Calculated properties

LaMgNi₂ (space group Pmma) was studied in r²SCAN, where its shear modulus equals 23 GPa and its Young's modulus equals 61 GPa.